With DFT (LDA), we obtain for Tl2CaGeS4 [I-42m] an E_form of -0.89 eV per atom.

Calculations on cubic VScF₆ [No. 225] with RPA@r²SCAN yield an E_form of -3.63 eV per atom.